formula, space group, case, theory, result
monoclinic Sr3Ga2GeSi, C2, "As-for-Ge substitution, on 1 of 5 sublattice sites", HSE06, substitution energy -0.72 eV
(010)-oriented monoclinic LiCdInSe3 surface, Cm, film thickness 4.2 Å, PBEsol, electron affinity 3.84 eV